DFT results

formula	symmetry	functional	net magnetization [μ_B/atom]
monoclinic Sn2GeO4	P21	r²SCAN+rVV10	0.0